formula & system & theory & S − S(separated reactants) at 298 K and 1 bar [J/(mol K)] & overall charge on the first reactant's atoms by Hirshfeld (stockholder) partitioning [e] \\
\hline
reactant complex of the gas-phase reaction Ru(C2H5)Cp(CO)2 + HOSiH2OSiH2OH → Ru(OSiH2OSiH2OH)Cp(CO)2 + C2H6 & singlet; second reactant: a molecular model of a pair of neighbouring silanols; surface modeled: silica & ωB97X-D3(BJ) & -185.6 & 0.05 \\